DFT-PBEsol gives SnGe4Si7 (Cm) a Ge–neighbour distance averaged over the 4 closest atoms of 2.410 Å.

N12 gives the (001) face of Ag7Al3 intermetallic (P-1, #2) (14.0 Å film) an E_vac − E_F of 3.94 eV.

DFT-PBEsol gives the (010) face of Ga2Ti2O7 (gallium titanium oxide) (P21/c, #14) (4.9 Å film) an electron affinity (EA) of 4.19 eV.

HLE16 gives the (010) face of Pb3CdSSe3 (Cm, #8) (4.2 Å film) a theoretical lowest direct bandgap of 2.648 eV.

DFT-PBEsol predicts that Sn2Ge3SeTe4 (R3m, #160) has a volume per atom of 27.2 Å3/atom.

hybrid DFT (HSE06) predicts that the (0001) surface of Ti2TaMo2 (R-3m) (4.6 Å film) (remark: doubtful: it includes the strain energy of another functional's geometry) has a γ_surf of 2.39 J m⁻².

WC predicts that V8Ga4BC3 (R3m, #160) has a theoretical E_gap of 0.00 eV.

hybrid DFT (HSE06) predicts that Ti-site Nb (next to 6 N) in TiMoCN (P-3m1, #164) (1 in 8) has a density of states within about 0.4 eV of the Fermi energy of 0.352 states/eV per atom.